Simulation summary

When Mg$_2$O$_8$P$_2$Sr (space group No. 160) is calculated with RPA@r²SCAN, the ΔE$_f$ is -2.8 eV/atom.

When Mn8N (space group Fm-3m) is calculated with GGA-PBEsol (remark: doubtful), the ΔE$_f$ is -0.2 eV/atom.

We ran PET-MAD-S 1.6 (machine-learned potential) on F$_8$LuSrY (space group No. 15) and found that its ΔE$_f$ is -4.4 eV/atom.

When Ag$_2$BaPbSi (space group No. 107) is calculated with r²SCAN-L, the ΔE$_f$ is -0.2 eV/atom.

We ran PBEsol+SOC on PbTh (space group No. 166) and found that its ΔE$_f$ is -0.2 eV/atom.

We ran PET-MAD-S 1.6 (machine-learned potential) on Al$_2$As$_3$Ga$_2$Sb (space group No. 160) and found that its ΔE$_f$ is -0.4 eV/atom.

We ran MACE-MPA-0 (machine-learned potential) on NbSTe (space group No. 74) and found that its ΔE$_f$ is -0.3 eV/atom.

We ran PET-MAD-S 1.6 (machine-learned potential) on In3TeS2 (space group P-3m1) (remark: doubtful: it includes the strain energy of another functional's geometry) and found that its ΔE$_f$ is -0.5 eV/atom.

We ran LAK on Co$_3$MoPt$_4$ (space group No. 139) and found that its ΔE$_f$ is -0.2 eV/atom.

When CaO$_5$PdSr$_2$ (space group No. 71) is calculated with vdW-DF (remark: doubtful: it includes the strain energy of another functional's geometry), the ΔE$_f$ is -2.3 eV/atom.

When Sn2Ge3C (space group Cm) is calculated with r²SCAN, the ΔE$_f$ is 0.3 eV/atom.

We ran GGA-PBEsol on As$_3$CdIn$_2$PSn (space group No. 9) and found that its ΔE$_f$ is -0.1 eV/atom.

We ran AM05 on Li$_5$NiTi$_2$ (space group No. 139) (remark: doubtful: it includes the strain energy of another functional's geometry) and found that its ΔE$_f$ is 0.3 eV/atom.

We ran MACE-MPA-0 (machine-learned potential) on Mo$_2$Si$_{10}$TaV$_2$ (space group No. 139) and found that its ΔE$_f$ is -0.5 eV/atom.

We ran rSCAN on Pt2Si3 (space group P63/mmc) and found that its ΔE$_f$ is -0.5 eV/atom.

When Pt5Zn (space group P4/mmm) is calculated with DFT-LDA, the ΔE$_f$ is -0.2 eV/atom.